compound & symmetry & theory & E$_{f}$ [eV/atom] \\
\hline
ZnNi$_{5}$K$_{3}$As$_{6}$ & Imm2, orthorhombic & r²SCAN+rVV10 & -0.40 \\